First-principles data

## rhombohedral IGZO (#160), substitutional Rh on the In site (Rh_In), ordered model, neutral, 1e20 defects/cm³, averaged over directions
r2SCAN + T-matrix and Boltzmann transport results
remark: this method missed its lab check; the real, disordered material conducts heat much less well
lattice thermal conductivity at 300 K (free paths limited by boundaries to 20 nm): 5.47 W/(m K)
lattice thermal conductivity at 300 K (free paths limited by boundaries to 100 nm): 9.73 W/(m K)
lattice thermal conductivity at 300 K (free paths limited by boundaries to 1000 nm): 16.4 W/(m K)

## 4H-carborundum (#186), substitutional Sc on the C site (Sc_C), 4H polytype, hexagonal (h) C site, charge +3, 2 unpaired electrons, Sc relaxed off the site, like an interstitial beside a vacancy, no free-carrier scattering, averaged over directions
PBEsol (partly with r2SCAN force constants) + T-matrix and Boltzmann transport results
remark: the same calculation in r2SCAN missed its lab check on dopants that give free carriers; the defect's scattering is probably a little low; leaves out scattering by the defect's spin or reorientation; from a small supercell, whose images affect the defect strongly
lattice thermal conductivity at 300 K (1e17 defects/cm³): 420 W/(m K)
lattice thermal conductivity at 300 K (1e18 defects/cm³): 386 W/(m K)
lattice thermal conductivity at 300 K (1e19 defects/cm³): 275 W/(m K)
lattice thermal conductivity at 300 K (1e20 defects/cm³): 130 W/(m K)

## β-gallium sesquioxide (#12), interstitial Ni (Ni_i), charge +2, 2 unpaired electrons, no free-carrier scattering, 1e20 defects/cm³, axes b < c < a
r2SCAN + T-matrix and Boltzmann transport results
remark: this method missed its lab check on dopants that give free carriers; the defect's scattering is probably a little low; leaves out scattering by the defect's spin or reorientation
lattice thermal conductivity at 300 K (along a): 11.1 W/(m K)
lattice thermal conductivity at 300 K (along b): 16.8 W/(m K)
lattice thermal conductivity at 300 K (perpendicular to a and b): 14.4 W/(m K)